{"formula": "tetragonal W5P4", "sg": "No. 87", "xc": "DFT (PBE)", "density [g/cc]": 12.12, "energy above the lowest-energy combination of other phases [meV per atom]": 21, "atomization energy per atom [eV atom⁻¹]": 6.56, "density of states at the Fermi energy [per eV per atom]": 0.34}
{"formula": "rhombohedral Ba2YPaO6", "sg": "No. 148", "xc": "HSE06 hybrid DFT", "calculated smallest direct gap [eV]": 5.53}
{"formula": "tetragonal BaPbTi2O6", "sg": "No. 99", "xc": "r2SCAN meta-GGA", "cell volume per atom [Å³ per atom]": 12.7}
{"formula": "monoclinic IrTeBr", "sg": "No. 11", "xc": "r²SCAN+D4", "magnetization M [μ_B/atom]": 0.00}
{"formula": "SrEu(SO3)2", "sg": "Pm", "xc": "r2SCAN meta-GGA", "remark": "the magnetic order is undecided", "largest site-resolved magnetic moment [μ_B]": 6.81, "volume magnetization μ_0M [T]": 0.58, "FM stabilisation energy against the most favourable competing order [meV per magnetic atom]": 0.0}
{"formula": "tetragonal MnS", "sg": "No. 129", "xc": "r²SCAN+rVV10", "largest site-resolved magnetic moment [μ_B]": 3.99, "volume magnetization μ_0M [T]": 0.00, "FM stabilisation energy against the most favourable competing order [meV per magnetic atom]": -374, "experimental value": "MnS (α, Fm-3m): ordered moment = 5 μB (for Mn, low temperature, neutron diffraction)"}
{"formula": "Ra2TiO4", "sg": "C2/m", "xc": "HSE06 hybrid DFT", "calculated smallest direct gap [eV]": 5.08}
{"formula": "cubic Cs2CaFe(CN)6", "sg": "No. 225", "xc": "r2SCAN meta-GGA", "density [g/cc]": 2.67, "energy above the lowest-energy combination of other phases [meV per atom]": -5, "atomization energy per atom [eV atom⁻¹]": 5.61}
{"formula": "NaBO2", "sg": "R-3c", "xc": "r²SCAN+rVV10", "density [g/cc]": 2.60, "energy above the lowest-energy combination of other phases [meV per atom]": -26, "atomization energy per atom [eV atom⁻¹]": 5.75, "experimental value": "density = 2.46 g/cm³ (298 K)"}
{"formula": "monoclinic FeVO3F", "sg": "No. 9", "xc": "r²SCAN+U", "enthalpy of formation [eV atom⁻¹]": -2.26}
{"formula": "triclinic Cu2ZnTcO6", "sg": "No. 1", "xc": "r2SCAN meta-GGA", "largest site-resolved magnetic moment [μ_B]": 0.57, "volume magnetization μ_0M [T]": 0.11, "magnitude of the spin polarization at the Fermi level [%]": 100}
{"formula": "orthorhombic LuRe2CP", "sg": "No. 63", "xc": "r2SCAN meta-GGA", "cell volume per atom [Å³ per atom]": 14.8}
{"formula": "monoclinic BaOs2O6", "sg": "No. 12", "xc": "r2SCAN meta-GGA", "density [g/cc]": 7.71, "energy above the lowest-energy combination of other phases [meV per atom]": 48, "atomization energy per atom [eV atom⁻¹]": 5.58}
{"formula": "tetragonal Cs2CrCl4", "sg": "No. 109", "xc": "DFT (PBE)", "largest site-resolved magnetic moment [μ_B]": 3.35, "volume magnetization μ_0M [T]": 0.19, "FM stabilisation energy against the most favourable competing order [meV per magnetic atom]": 3}
{"formula": "orthorhombic LiFeSe2", "sg": "No. 33", "xc": "r2SCAN meta-GGA", "enthalpy of formation [eV atom⁻¹]": -0.79}
{"formula": "Tl3MnI5", "sg": "I4/mcm", "xc": "r²SCAN+U", "enthalpy of formation [eV atom⁻¹]": -0.78}